Crystal	System	Functional	Remark	Result
H2O(ads) → OH(ads) + H(ads) on the Ru(10-15) surface	-	harmonic transition-state theory on optB88-vdW//rev-vdW-DF2	the same calculation in rev-vdW-DF2 missed its lab check on barriers	log10 k_fwd (s⁻¹) at 200 °C 8.3; log10 k_fwd (s⁻¹) at 300 °C 9.0; log10 k_fwd (s⁻¹) at 400 °C 9.5; log10 of the site-normalized backward rate constant in s⁻¹ at unit coverages, 300 °C 1.5; log10 of the reactive uptake coefficient per gas-surface collision at T = 300 °C -0.1
elementary step CpH* → (Cp)* + H* over Ni(111)	-	harmonic transition-state theory on RPBE//rev-vdW-DF2	-	log10 k_fwd (s⁻¹) at 200 °C 10.2; log10 k_fwd (s⁻¹) at 300 °C 10.8; log10 k_fwd (s⁻¹) at 400 °C 11.1; log10 of the site-normalized backward rate constant in s⁻¹ at unit coverages, 300 °C 5.2; log10 of the reactive uptake coefficient per gas-surface collision at T = 300 °C -4.8
RhCl(CO)2(ads) → Rh(CO)2(ads) + Cl(ads) on Rh(111) at a NH precoverage of 4.0 nm⁻²	A = 1.01 nm²	harmonic transition-state theory on RPBE//rev-vdW-DF2	may be too fast, as any rise to the separated fragments isn't counted	log10 k_fwd (s⁻¹) at 200 °C 8.9; log10 k_fwd (s⁻¹) at 300 °C 9.7; log10 k_fwd (s⁻¹) at 400 °C 10.2; log10(sr) at 300 °C, with sr the reactive sticking coefficient without blocking by the layer 0.0
splitting of Ti(HBr)(NH2)Br2* into Ti(NH2)Br2* + HBr* on the mixed nitrogen/titanium-terminated TiN(100) surface	-	harmonic transition-state theory on RPBE//rev-vdW-DF2	freeing the products takes more than this barrier; only an estimate, as no saddle converged; a reactant or product has no intact minimum	log10 k_fwd (s⁻¹) at 200 °C 12.2; log10 k_fwd (s⁻¹) at 300 °C 12.3; log10 k_fwd (s⁻¹) at 400 °C 12.4
MoBr4(ads) → MoBr3(ads) + Br(ads) on the Mo(321) surface	-	harmonic transition-state theory on rev-vdW-DF2	this method missed its lab check on barriers; it probably has a faster way to split; further bonds break past the saddle	log10 k_fwd (s⁻¹) at 200 °C 12.2; log10 k_fwd (s⁻¹) at 300 °C 12.3; log10 k_fwd (s⁻¹) at 400 °C 12.3; log10 of the site-normalized backward rate constant in s⁻¹ at unit coverages, 300 °C 9.5; log10 of the reactive uptake coefficient per gas-surface collision at T = 300 °C 0.0
Mo(HBr)NBr* → MoNBr* + HBr* on the Mo/N-terminated β-Mo2N(001) surface	-	harmonic transition-state theory on r2SCAN+rVV10//rev-vdW-DF2	the same calculation in rev-vdW-DF2 missed its lab check on barriers	log10 k_fwd (s⁻¹) at 200 °C 10.1; log10 k_fwd (s⁻¹) at 300 °C 10.5; log10 k_fwd (s⁻¹) at 400 °C 10.8; log10 of the site-normalized backward rate constant in s⁻¹ at unit coverages, 300 °C 8.7
the reaction CoCl* + H* → Co* + HCl* on Al/Co-terminated CoAl(110)	-	harmonic transition-state theory on rev-vdW-DF2	this method missed its lab check on barriers; the program warned about an electronic state; no saddle was found on the path	log10 of the forward rate coefficient in s⁻¹ per surface site at 200 °C, for unit coverages of the reactants -7.3; log10 of the forward rate coefficient in s⁻¹ per surface site at 300 °C, for unit coverages of the reactants -3.4; log10 of the forward rate coefficient in s⁻¹ per surface site at 400 °C, for unit coverages of the reactants -0.7
elementary step SiF2CH3* → SiFCH3* + F* on Si-terminated MoSi2(10-11) (hexagonal phase)	-	harmonic transition-state theory on RPBE//rev-vdW-DF2	no saddle was found on the path	log10 k_fwd (s⁻¹) at 200 °C 10.9; log10 k_fwd (s⁻¹) at 300 °C 11.4; log10 k_fwd (s⁻¹) at 400 °C 11.7; log10 of the site-normalized backward rate constant in s⁻¹ at unit coverages, 300 °C 11.6
CH2C(O)CHO(ads) → CH2C(O)CO(ads) + H(ads) on the Cu(111) surface	-	harmonic transition-state theory on r2SCAN+rVV10//rev-vdW-DF2	the same calculation in rev-vdW-DF2 missed its lab check on barriers	log10 k_fwd (s⁻¹) at 200 °C 5.3; log10 k_fwd (s⁻¹) at 300 °C 6.7; log10 k_fwd (s⁻¹) at 400 °C 7.6; log10 of the site-normalized backward rate constant in s⁻¹ at unit coverages, 300 °C 9.3
Ni(NO)* ⟶ Ni* + NO* dissociation on the Si-terminated (111) facet of NiSi2	-	harmonic transition-state theory on r2SCAN+rVV10//rev-vdW-DF2	the same calculation in rev-vdW-DF2 missed its lab check on barriers	log10 k_fwd (s⁻¹) at 200 °C 4.7; log10 k_fwd (s⁻¹) at 300 °C 5.8; log10 k_fwd (s⁻¹) at 400 °C 6.6
decomposition of the MoBr adsorbate to Mo and Br adatoms on silicon-terminated Mo3Si(110)	-	harmonic transition-state theory on r2SCAN+rVV10//rev-vdW-DF2	the same calculation in rev-vdW-DF2 missed its lab check on barriers	log10 k_fwd (s⁻¹) at 200 °C 2.2; log10 k_fwd (s⁻¹) at 300 °C 4.0; log10 k_fwd (s⁻¹) at 400 °C 5.3; log10 of the site-normalized backward rate constant in s⁻¹ at unit coverages, 300 °C 12.2
CHCCHCC(a) → CCCHCC(a) + H(a) on NiAl(110)-Al/Ni	-	harmonic transition-state theory on optB88-vdW//rev-vdW-DF2	the same calculation in rev-vdW-DF2 missed its lab check on barriers	log10 k_fwd (s⁻¹) at 200 °C 3.0; log10 k_fwd (s⁻¹) at 300 °C 4.8; log10 k_fwd (s⁻¹) at 400 °C 6.1; log10 of the site-normalized backward rate constant in s⁻¹ at unit coverages, 300 °C 6.5
the reaction CH3CH* → CH3* + CH* on Si-terminated TiSi(210) (axes b < c < a)	-	harmonic transition-state theory on r2SCAN+rVV10//rev-vdW-DF2	the same calculation in rev-vdW-DF2 missed its lab check on barriers	log10 k_fwd (s⁻¹) at 200 °C -4.0; log10 k_fwd (s⁻¹) at 300 °C -0.9; log10 k_fwd (s⁻¹) at 400 °C 1.4; log10 of the site-normalized backward rate constant in s⁻¹ at unit coverages, 300 °C 2.7
the reaction Ru(CH3C(CH2)CH3)Cl3* → RuCl3* + CH3C(CH2)CH3* on Al-terminated RuAl(100)	-	harmonic transition-state theory on rev-vdW-DF2	this method missed its lab check on barriers; only an estimate, as no saddle converged	log10 k_fwd (s⁻¹) at 200 °C 2.5; log10 k_fwd (s⁻¹) at 300 °C 4.8; log10 k_fwd (s⁻¹) at 400 °C 6.4
BHCl(ads) → BCl(ads) + H(ads) on the Ir(111) surface	-	harmonic transition-state theory on optB88-vdW//rev-vdW-DF2	the same calculation in rev-vdW-DF2 missed its lab check on barriers; the saddle is mainly another motion than the bond's breaking	log10 k_fwd (s⁻¹) at 200 °C 11.4; log10 k_fwd (s⁻¹) at 300 °C 11.7; log10 k_fwd (s⁻¹) at 400 °C 11.9; log10 of the site-normalized backward rate constant in s⁻¹ at unit coverages, 300 °C 2.6
SiCl_ads + H_ads -> HCl_ads + Si_ads on t-WSi2(112) (Si-terminated)	-	harmonic transition-state theory on rev-vdW-DF2	this method missed its lab check on barriers	log10 of the forward rate coefficient in s⁻¹ per surface site at 200 °C, for unit coverages of the reactants -1.7; log10 of the forward rate coefficient in s⁻¹ per surface site at 300 °C, for unit coverages of the reactants 1.0; log10 of the forward rate coefficient in s⁻¹ per surface site at 400 °C, for unit coverages of the reactants 2.9; log10 of the site-normalized backward rate constant in s⁻¹ at unit coverages, 300 °C 10.3
the reaction CH3CH* → CH3* + CH* on Si-terminated C54-TiSi2(111)	-	harmonic transition-state theory on r2SCAN+rVV10//rev-vdW-DF2	the same calculation in rev-vdW-DF2 missed its lab check on barriers	log10 k_fwd (s⁻¹) at 200 °C -5.2; log10 k_fwd (s⁻¹) at 300 °C -1.9; log10 k_fwd (s⁻¹) at 400 °C 0.4; log10 of the site-normalized backward rate constant in s⁻¹ at unit coverages, 300 °C -4.6
chlorine abstraction from CpTiCl3* by Al(CH3)2* yielding CpTiCl2* and Al(CH3)2Cl* on the Al-terminated (110) surface of Al3Ti	-	harmonic transition-state theory on RPBE//rev-vdW-DF2	a lower minimum lies just before the saddle; further bonds break past the saddle	log10 of the forward rate coefficient in s⁻¹ per surface site at 200 °C, for unit coverages of the reactants 4.6; log10 of the forward rate coefficient in s⁻¹ per surface site at 300 °C, for unit coverages of the reactants 5.7; log10 of the forward rate coefficient in s⁻¹ per surface site at 400 °C, for unit coverages of the reactants 6.5
dissociation of adsorbed cyclo[CH(SiH3)CHCHCHCH] into adsorbed Cp and SiH3 on Si-terminated IrSi(011) (lattice parameters b < a < c)	-	harmonic transition-state theory on rev-vdW-DF2	this method missed its lab check on barriers; a much lower path may exist; it probably has a faster way to split	log10 k_fwd (s⁻¹) at 200 °C -8.8; log10 k_fwd (s⁻¹) at 300 °C -5.2; log10 k_fwd (s⁻¹) at 400 °C -2.6; log10 of the site-normalized backward rate constant in s⁻¹ at unit coverages, 300 °C -12.7; log10 of the reactive uptake coefficient per gas-surface collision at T = 300 °C -9.5
reaction Ni(tmeda)Cl2* + SiI3* → Ni(tmeda)Cl* + SiClI3* on Ni/Si-terminated NiSi(111)	tmeda: tetramethylethylenediamine	harmonic transition-state theory on optB88-vdW//rev-vdW-DF2	the same calculation in rev-vdW-DF2 missed its lab check on barriers; the path may rise further; only an estimate, as no saddle converged	log10 of the forward rate coefficient in s⁻¹ per surface site at 200 °C, for unit coverages of the reactants 5.9; log10 of the forward rate coefficient in s⁻¹ per surface site at 300 °C, for unit coverages of the reactants 6.9; log10 of the forward rate coefficient in s⁻¹ per surface site at 400 °C, for unit coverages of the reactants 7.7; log10 of the site-normalized backward rate constant in s⁻¹ at unit coverages, 300 °C 6.4
the reaction CH3N(CH2)NH2* → CH3N(CH)NH2* + H* on Co(0001)	-	harmonic transition-state theory on rev-vdW-DF2	this method missed its lab check on barriers	log10 k_fwd (s⁻¹) at 200 °C 9.1; log10 k_fwd (s⁻¹) at 300 °C 9.9; log10 k_fwd (s⁻¹) at 400 °C 10.4; log10 of the site-normalized backward rate constant in s⁻¹ at unit coverages, 300 °C 7.7
AlH(CH3)Cl(a) → Al(CH3)Cl(a) + H(a) on Al3Sc(111)-Al/Sc	-	harmonic transition-state theory on r2SCAN+rVV10//rev-vdW-DF2	the same calculation in rev-vdW-DF2 missed its lab check on barriers	log10 k_fwd (s⁻¹) at 200 °C 13.0; log10 k_fwd (s⁻¹) at 300 °C 13.1; log10 k_fwd (s⁻¹) at 400 °C 13.0; log10 of the site-normalized backward rate constant in s⁻¹ at unit coverages, 300 °C 9.0; log10 of the reactive uptake coefficient per gas-surface collision at T = 300 °C 0.0
CH3O(a) → CH3(a) + O(a) on CoSi(100)-Co/Si	-	harmonic transition-state theory on rev-vdW-DF2	this method missed its lab check on barriers	log10 k_fwd (s⁻¹) at 200 °C -1.8; log10 k_fwd (s⁻¹) at 300 °C 0.8; log10 k_fwd (s⁻¹) at 400 °C 2.7; log10 of the site-normalized backward rate constant in s⁻¹ at unit coverages, 300 °C -3.0
reaction Al(N(CH3)2)(Cp)* → Al(Cp)* + N(CH3)2* on Al-terminated Al3Ta(110)	-	harmonic transition-state theory on RPBE//rev-vdW-DF2	-	log10 k_fwd (s⁻¹) at 200 °C 2.9; log10 k_fwd (s⁻¹) at 300 °C 4.7; log10 k_fwd (s⁻¹) at 400 °C 6.0; log10 of the site-normalized backward rate constant in s⁻¹ at unit coverages, 300 °C 7.0